alpha-quartz silica (P3221, trigonal), pair made of a gallium-for-silicon substitution and a phosphorus-for-silicon substitution, charge +1, spin 1/2, about C1 symmetry, nucleus: Ga with 4 O at 1.75 to 1.92 Å, part of the defect, 1.92 Å from the atom with the most spin
functional: DD-PBE0 on HSE06 geometries
remark: HSE06, which gave the structure, may spread the hole too far; the sign means little, as η is near 1
quadrupole coupling eQVzz/h of ⁶⁹Ga: -48.9 MHz

gas-phase abstraction Pt(MeCp)(CH3)3 + F → Pt(MeCp)(CH2)(CH3)2 + HF
functional: ωB97M-V//ωB97X-D3(BJ)
remark: this method missed its lab check on transition metals' reaction enthalpies
reaction enthalpy at 298 K: -143.2 kJ/mol
Gibbs energy of reaction at 100 °C and 1 bar: -151.0 kJ/mol
Gibbs energy of reaction at 200 °C and 1 bar: -153.5 kJ/mol
Gibbs energy of reaction at 300 °C and 1 bar: -156.2 kJ/mol
Gibbs energy of reaction at 400 °C and 1 bar: -158.9 kJ/mol

amorphous In-Ga-Zn-O (In:Ga:Zn = 3:1:1), metal with a share of the trapped electrons at an O vacancy holding one H (charge -1; with two electrons trapped on metals)
functional: HSE06 ΔSCF on r2SCAN geometries
remark: not checked against measurements; a learned potential made the glass; most sites may ionize in a larger cell; some sites include a lasting rearrangement of the glass; most sites are probably less stable than at charge +1
scatter (1σ) of the core-level In 3d binding-energy shift (over 33 sites where that is In): 0.26 eV
scatter (1σ) of the core-level Zn 2p binding-energy shift (over 5 sites where that is Zn): 0.18 eV

monoclinic zirconia (P21/c, monoclinic), pair made of a carbon-for-oxygen substitution and an yttrium-for-zirconium substitution, charge +2, at a 3-fold site of O, C1 symmetry, local vibrational mode: the highest of 2, mainly a stretch of O-C
functional: PBEsol at r2SCAN's lattice
remark: its lab check passed, but had no case like this
harmonic wavenumber: 1075 cm-1

amorphous ternary oxide containing indium and zinc in a mole ratio of 1 to 3, In atom (bonded to 6 O; to 5 O without the defect; 3.59 Å from the defect) at an O vacancy holding one H (charge -1; as H on metal; the missing O was bonded to 3 In and 1 Zn; nearest metals In at 1.6 Å, In at 2.0 Å, Zn at 2.3 Å, In at 2.7 Å and In at 3.6 Å)
functional: DFT (r2SCAN)
remark: such values missed their lab check, which had only other elements; a learned potential made the glass; it may ionize in a larger cell; metals trap two of the electrons, and in HSE06 such forms are almost never as stable as charge +1; the sign means little, as η is near 1
quadrupole coupling C_Q of ¹¹⁵In: -221 MHz
field-gradient asymmetry η: 0.99

Ge–Si oxidation by HO2⁻(aq) in SiGe modeled as the GeH2F-SiH3 cluster, explicit solvation by 3 extra waters, 1 molar etchant, oxidation in more than one elementary step
functional: ωB97M-V/SMD//B3LYP-D4
remark: this method missed its lab check; no saddle was found, so a constrained structure stands in for it
electronic energy of the first transition state relative to the separated reactants (Ge-O forms): -29.7 kJ/mol
electronic energy of the third transition state relative to the separated reactants (Ge-Si breaks): -54.9 kJ/mol

amorphous In-Ga-Zn-O (In:Ga:Zn = 1:3:6), Ga atom (bonded to 5 O; 3.02 Å from the defect) at an O vacancy holding one H (charge -1; as H on metal; the missing O was bonded to 3 In and 1 Zn; nearest metals In at 2.1 Å, Zn at 2.3 Å, In at 2.4 Å, In at 2.4 Å and In at 3.1 Å)
functional: DFT (r2SCAN)
remark: not checked against measurements; a learned potential made the glass; it may ionize in a larger cell; metals trap two of the electrons, and in HSE06 such forms are almost never as stable as charge +1; without the cell's charged background, about 0.2 eV higher per unit of positive charge; with the core hole its sign may differ
initial-state Ga 1s binding-energy shift (relative to its element's mean in the defect-free film): -0.31 eV
initial-state Ga 1s binding-energy shift (relative to the same atom without the defect): -0.17 eV

substitutional F at the O site in a-InGaZnO with In:Ga:Zn = 2:3:1, original local environment of the O site: 1 Ga at 1.86 Å, 1 Zn at 2.05 Å, 2 In at 2.10 and 2.30 Å
functional: DD-PBE0
remark: a learned potential made the glass; not checked against measurements; one site in one model
Fermi level, counted upwards from the conduction band minimum, at which the ion takes two electrons and parts into a neutral O vacancy and a distant ion (charge +1): 0.12 eV